## Q³ α-cristobalite SiO₂(101) surface (4.9 SiOH nm⁻²), band of the Hf-O stretch of OH bonded to Hf (mixed with the Hf-O stretch of O bonded to two Hf; skeletal bend at Hf bonded to five O; one mode per cell) at the reacting site after the step Hf-O-H* + HfCl4 → Hf-O-HfCl3* + HCl (earlier: HfCl4 binds at O-H and loses Cl as HCl, then H2O replaces the grafted group's Cl with OH, releasing HCl (three times)), cell area 1.6 nm²
rev-vdW-DF2 results
remark: such values missed their lab check in r2SCAN+rVV10; the product may have lower forms
ω_harm: 626 cm^-1

## (2×1) Si(001) with H termination everywhere else, band of the twist of BH2 bonded to Ge and Si (one mode per cell) at the reacting site after the step BH3(g) → BH2* + H* (at the two atoms of one dimer (bare Si and bare Ge)), cell area 2.4 nm²
r2SCAN+rVV10 results
remark: the product may have lower forms
ω_harm: 692 cm^-1
harmonic freq. (deuterated, H → D): 504 cm^-1